DFT results

crystal; symmetry; theory; atomic volume [A^3/atom]
W4Cr3ReSn4; Amm2; HSE06; 17.2